compound  space group  system  functional  Co EFG V_zz [10²¹ V/m²]  EFG asymmetry parameter η at Co  ⁵⁹Co quadrupole coupling constant [MHz]  ν_NQR of the highest-frequency ⁵⁹Co line [MHz]
YCoGe  Pnma  element: Co  DFT (r2SCAN)  -5.13  0.68  52.08  10.62